Computed values

| formula | theory | remark | formation energy w.r.t. HF(g) + PH$_{3}$(g) + H$_{2}$(g) [eV] |
|---|---|---|---|
| PF adsorbate on Ru(0001) | r2SCAN+rVV10//rev-vdW-DF2 | the same calculation in rev-vdW-DF2 missed its lab check | -2.92 |